Computed values

1. CH₃-precovered Ru(0001) (6.9 CH₃ per nm²) with adsorbed CH₂, 1.02 nm² surface supercell: optB88-vdW//rev-vdW-DF2 (remark: the same calculation in rev-vdW-DF2 missed its lab check on clean surfaces) formation energy relative to CH₄(g) and H₂(g) 1.11 eV, change in adsorption energy relative to the clean surface (positive = weaker binding) 0.61 eV
2. [Ru(C₆H₁₂NO₄)(H₂O)₂]2+ (solvent: water), octahedral, doublet, ligand bound by 2 alcohol OH, 1 amine N and 1 carboxyl O, protonated at coordinated alcohol O ×2; ligand, in any protonation state: bicinate: B3LYP-D4/C-PCM with no outer waters bond length r(O-H) at the H bearing the most positive charge 0.974 Å, E_ZPE 653.1 kJ mol⁻¹, CN(Ru) 6
3. amorphous In-Ga-Zn oxide (In:Ga:Zn = 2:1:1), O atom (bonded to 3 In; 3.89 Å from the defect) at an O vacancy holding one H (charge -1; as H on metal; the missing O was bonded to 1 Ga and 2 Zn; nearest metals Zn at 1.6 Å, Ga at 1.6 Å, Zn at 2.2 Å, Zn at 2.6 Å and In at 3.3 Å): r²SCAN (remark: not checked against measurements; a learned potential made the glass; the structure isn't a minimum in HSE06; it may ionize in a larger cell; metals trap two of the electrons, and in HSE06 such forms are almost never as stable as charge +1; without the cell's charged background, about 0.2 eV higher per unit of positive charge; with the core hole its sign may differ) initial-state oxygen 1s core-electron binding energy minus its mean value in the film without defects -0.54 eV, initial-state ΔBE(O 1s) vs. the same atom without the defect -0.02 eV
4. Cu₂O(100) slab with 5.6 bridge-bonded OH per nm² (native Cu oxide model), reaction Mo(MeCp)(CO)2(NO) → Mo(CO)2(NO)* + MeCp* (Mo(MeCp)(CO)2(NO) = dicarbonyl(methylcyclopentadienyl)(nitrosyl)molybdenum), supercell area 1.43 nm², p_gas = 10 Pa: transition-state theory on HSE06-D3(BJ)//r²SCAN+rVV10 (remark: r2SCAN+rVV10 missed its lab check on sticking probabilities; with estimated vibrations) log10 of the rate constant from the adsorbed state in s⁻¹ at 250 °C -5.1
5. amorphous Ga₂O₃, Ga atom (with a share of the trapped electrons; neighbours O at 1.84, 1.89 and 1.94 Å; nearest metal Ga at 2.46 Å; 1.8 Å from the defect) at an O vacancy holding one H (charge -1; as H on metal; the missing O was bonded to 3 Ga; nearest metals Ga at 1.3 Å, Ga at 1.8 Å, Ga at 2.5 Å, Ga at 3.0 Å and Ga at 3.1 Å): r²SCAN (remark: a learned potential made the glass; metals trap two of the electrons, and in HSE06 such forms are almost never as stable as charge +1) change in s-orbital occupation in the atomic sphere relative to the same atom in the defect-free structure 0.11
6. polar Pca2₁ phase of Hf₀.₅Zr₀.₅O₂ with 12.5 cat.% Sc and compensating vacancies on 3.12% of O sites, (111)-oriented film, ε = 0% (biaxial), one Hf₁₄Zr₁₄Sc₄O₆₂ special quasirandom structure, monodomain, x1 along the long cell axis, x3 along P referenced to fluorite: r²SCAN+rVV10 (remark: not checked against measurements) second-order elastic constant C11 315 GPa, second-order elastic constant C22 398 GPa, second-order elastic constant C33 406 GPa, second-order elastic constant C23 135 GPa, second-order elastic constant C13 99 GPa, second-order elastic constant C12 142 GPa
7. a-YSi, formed by rapid cooling of the melt: r²SCAN on PBEsol geometries (remark: a learned potential made the glass) approx. PDOS_Y(EF)/ΣPDOS(EF) 87 %, approx. PDOS_Si(EF)/ΣPDOS(EF) 13 %
8. monoclinic HfO₂, complex of nitrogen substituting for oxygen and an oxygen vacancy defect (NO–VO), charge -1, on the O site with 4 Hf at 2.14 to 2.25 Å, atom: N with 4 Hf at 2.08 to 2.19 Å and 2 O at 2.56 to 2.68 Å, part of the defect: HSE06 ΔSCF on r²SCAN geometries (remark: such values missed their lab check) ΔEB(N 1s) relative to N_O (q = -1) 0.05 eV
9. Cl-terminated α-cristobalite SiO₂(101) (4.9 Cl/nm²), O atom (bonded to Si and Cl of the surface) of reacted atomic O (turned into ClO (with Cl from the slab, on Si)), surface coverage 0.61 nm⁻²: PBEsol ΔSCF on r²SCAN+rVV10 geometries (remark: not checked against measurements; other products may be lower; less sure, as electrons probably drifted into a level that the hole pulls down) O 1s XPS peak shift in binding energy, referenced to O with 2 bonded H neighbours in H₂O vapour -0.61 eV
10. clean Si(001)-(2×1) surface with a nearby P atom in the nearest equivalent top site without a bond to the reaction site, reaction AsH3(g) → AsH2* + H* (dissociative adsorption) at the two atoms of one dimer (bare Si and bare Si), surface cell area 2.36 nm²: RPBE//r²SCAN+rVV10 (remark: r2SCAN+rVV10 missed its lab check on barriers) apparent activation energy (TS relative to the separated reactants) 0.12 eV, reverse barrier height Eb,rev 2.05 eV
11. polar dissociation of an isolated HONO molecule to N(OH)⁺ and O⁻ by electron impact, parent molecule: nitrous acid: r²SCAN-D4//ωB97X-D3(BJ) (remark: not checked against measurements) thermodynamic threshold (T = 0 K) 13.86 eV
12. amorphous 1:4:1 indium-gallium-zinc oxide, O vacancy (charge +1; the missing O was bonded to 3 In and 1 Ga; nearest metals Ga at 1.9 Å, In at 2.3 Å, In at 2.6 Å, In at 2.6 Å and Ga at 3.2 Å): HSE06 on r²SCAN geometries (remark: not checked against measurements; a learned potential made the glass; this form is never the stable one in HSE06) rms EPR linewidth ΔB_rms (whole pattern, In, Ga and H hyperfine structure) 102.7 mT, rms width of the whole ESR spectrum from In, Ga and H hyperfine coupling with the dominant nucleus omitted 63.0 mT, spin participation ratio (as a fraction of a cell of about 170 atoms) 0.056
13. hydroxylated monoclinic ZrO2(-111), with 4.5 bridging OH per nm², surface O atom (bonded to 2 Zr; accepting an H bond from N; 0.4 Å below the adsorbate-free surface's top heavy atom) beside reacted Hf(NEtMe)4 (turned into C12H33HfN4 (with H from the slab, on O and Zr)), coverage 0.75 per nm²: PBEsol ΔSCF on r²SCAN+rVV10 geometries (remark: its lab check passed, but had no case like this; other products may be lower) O 1s BE (vs. E_vac of the adsorbate-free surface, one-point calibration to experiment) 533.90 eV, oxygen 1s core-electron binding energy shift (ΔCEBE) from the same level in the substrate -0.93 eV
14. C dangling bond on a top-layer C_Si antisite back-bonded to three C atoms near the polar-face SiO₂/4H-SiC interface (model 4), 0.9 Å into the 4H-SiC from interface 1, the Si face, (0001), of 4H-SiC against SiO2, total charge 0, reaction: C• + H2S → C-SH + H: HSE06 + transition-state theory with a kT/h prefactor (remark: one path at one site in one model; the released atom ends up bonded, not free; not checked against measurements) log10 kf (kf in s⁻¹, ZPE-corrected) at 125 °C 2.4, log10 kf (kf in s⁻¹, ZPE-corrected) at 400 °C 6.9, common logarithm of the zero-point-corrected back-reaction rate in s⁻¹ at 125 °C -14.2, common logarithm of the zero-point-corrected back-reaction rate in s⁻¹ at 400 °C -2.9
15. solid Mo(C5H4tBu)2O, crystal of discrete molecules packed in C2/c, 2 f.u. in the primitive cell: rev-vdW-DF2 average molybdenum–oxygen bond length 1.736 Å, average molybdenum–carbon bond length 2.384 Å, shortest intermolecular O···H distance 2.36 Å, shortest H···H contact between neighboring molecules 2.25 Å, shortest intermolecular O···C distance 3.12 Å
16. adsorbate-free Pt(111), one impact of a neutral 4 eV Xe atom, 45° off-normal incidence, aimed along a line 1.69 Å from one top-layer Pt atom and 0.41 Å from another, substrate temperature 0 K, depths relative to the highest substrate atom, negative above it: r²SCAN molecular dynamics (remark: one trajectory, not a mean) instantaneous slab kinetic energy (t = 467 fs) 0.41 eV
17. P21/c monoclinic phase of Hf₀.₅Zr₀.₅O₂ with Ce dopants occupying 6.25% of cation sites, 0% biaxial strain relative to the polar phase's (001) plane, lowest-energy orientation for this phase, one Hf₁₅Zr₁₅Ce₂O₆₄ SQS cell: r²SCAN+rVV10 (remark: not checked against measurements) average clamped static dielectric constant 19.4, static ε^S33 in the film frame, long axis along the normal and twofold axis in the plane 16.4, average high-frequency dielectric constant ε∞ 4.89, lowest principal static dielectric constant at constant strain 16.1, intermediate principal low-frequency dielectric constant at constant strain, ionic plus electronic 20.6, largest principal static dielectric constant at fixed strain 21.6
18. Au at the Cu/TiN coincidence phase boundary with (111) planes facing each other and N-terminated TiN, 1 solute per 0.66 nm², 4:3 surface unit cell match, twist angle 30°, TiN strain -2.4% and -2.4%: RPBE (remark: the same calculation in r2SCAN missed its lab check; an idealized interface, with no sites tried inside the TiN) Δ(2γ_int) per solute atom in the Rice-Wang model, solute on the TiN fracture surface (negative = embrittling) 1.35 eV
19. Ga⁺ + SH⁻ ion-pair channel in electron collisions with gas-phase Ga(SH): r²SCAN-D4//ωB97X-D3(BJ) (remark: not checked against measurements) thermodynamic threshold (T = 0 K) 7.51 eV
20. gaseous Mn(CO)3, name: tricarbonylmanganese: r²SCAN-D4//ωB97X-D3(BJ) (remark: not checked against measurements) ionisation energy (vertical) 7.53 eV, vertical electron affinity EA_v 1.28 eV
21. a-Si₃N₄ with an areal density of 4.3 per nm² for NH₂ and 4.3 per nm² for NH, reaction N-H* + Ru(PhEt)(Et-chd) → N-Ru(PhEt)(Et-chd·H)* (Ru(PhEt)(Et-chd) = (1-ethyl-1,4-cyclohexadiene)(ethylbenzene)ruthenium), 1.16 nm² surface unit cell: r²SCAN+rVV10 (remark: this method missed its lab check on barriers; a lower path may exist; its edge-sharing tetrahedra may be unusually reactive; one patch of a glass that a learned potential made; the slab has a lower form) apparent barrier (transition state vs. separated reactants) 0.80 eV
22. gas-phase elimination of an atomic chlorine anion from SbOCl⁻ to leave SbO: ωB97M-V//ωB97X-D3(BJ) (remark: not checked against measurements) E_diss at 0 K 1.78 eV
23. BHF₂* → BHF* + F* on Mo(110): r²SCAN+rVV10//rev-vdW-DF2 (remark: not checked against measurements) reaction energy relative to isolated adsorbed species, without coadsorbate interactions -0.30 eV
24. the reaction CH3C(CH2)NC(CH3)NCCH3* → CH3CNC(CH3)NC(CH2)CH2* + H* on Ni-terminated δ-Ni2Si(100) (axes b < a < c): r²SCAN+rVV10//rev-vdW-DF2 (remark: not checked against measurements) reaction energy relative to isolated adsorbed species, without coadsorbate interactions 0.35 eV